Formula, Space group, Method, Atomic volume [Å³/atom]
Ga2RhRuY, I-4m2, r2SCAN, 17.8